DFT results

With r²SCAN+rVV10, we obtain for the LiPd (10$\bar{1}$1)/Si$_2$N$_2$O (100) interface a shortest film–substrate distance of 1.73 Å.
Calculations on P-3m1 TiS2(0001) on I41/amd ZrSiO4(100) with r²SCAN+rVV10 with HSE06 band edges yield a ΔE$_v$ (TiS$_2$ relative to ZrSiO$_4$) of 2.58 eV and a ΔE$_c$ (TiS$_2$ relative to ZrSiO$_4$) of -3.29 eV.